Simulation summary

* MgZrIrIn [F-43m]: r2SCAN meta-GGA (remark: signs depend on the cell's orientation) Pockels coefficient (r41) -0.91 pm/V
* K2SrCdSb2 [Pmc2_1]: r²SCAN+rVV10 and r²SCAN (remark: signs depend on the cell's orientation) piezoelectric strain coefficient (d15) 10.1 pC/N, piezoelectric strain coefficient (d24) 22.0 pC/N, piezoelectric strain coefficient (d31) 8.1 pC/N, piezoelectric strain coefficient (d32) 7.3 pC/N, piezoelectric strain coefficient (d33) -17.1 pC/N
* SnVO(PO4) [P-1], calculated at 300 K: r²SCAN+U lattice thermal conductivity (a) 2.6 W/(m K), lattice thermal conductivity (b) 2.7 W/(m K), lattice thermal conductivity (c) 2.4 W/(m K)
* AgIn(SeO4)2 [C2/m]: r2SCAN meta-GGA mean on site force constant (Ag) 45 N/m, mean on site force constant (In) 255 N/m, mean on site force constant (Se) 912 N/m, mean on site force constant (O) 259 N/m
* δ-ZnCl2: r²SCAN and r²SCAN+rVV10 electronic permittivity 2.98, ionic permittivity 2.21, refractive index 1.73, birefringence 0.021, reflectance below the gap 0.071, electronic polarisability 6.88 Å³ per formula unit [measured: ZnCl2 (uniaxial): refractive index = 1.687 (at 589 nm, single value)]
* Te3SeO8 [P-1]: r²SCAN+rVV10 mean on site force constant (Te) 366 N/m, mean on site force constant (Se) 516 N/m, mean on site force constant (O) 202 N/m
* VP2O7 [C2/c]: r²SCAN+U rms displacement along one axis at 0 K (V) 0.040 Å, rms displacement along one axis at 0 K (P) 0.041 Å, rms displacement along one axis at 0 K (O) 0.059 Å
* 10H-ZnS [P63mc]: r2SCAN meta-GGA electron Frohlich coupling 0.533, electron polaron binding 23 meV, electron polaron mass 0.22 m_e, mean longitudinal polar phonon 42 meV